| Compound | Space group | System | Functional | Result |
|---|---|---|---|---|
| MoPt3Cu2 | P4/mmm, no. 123 | - | vdW-DF | density of electronic states g(E) within roughly 0.2 eV on either side of the Fermi level 0.616 states/eV per atom |
| In2PSb | P3m1, no. 156 | V_{Sb} (q = 0) (site 1 of 3), 36-atom supercell | DFT (PBEsol) | calculated energy of the lowest unoccupied state relative to the highest occupied state 0.000 eV |
| Ba2SiS4 | Ama2, no. 40 | V_{Ba} (q = 0) (11-fold site), pure-element reservoirs, 28-atom supercell | DFT (PBEsol) | formation energy 7.16 eV |
| Ga2Te5(101) slab | I4/m, no. 87 | d_slab = 10.3 Å | DFT (PBEsol) | VBM depth below vacuum 5.15 eV |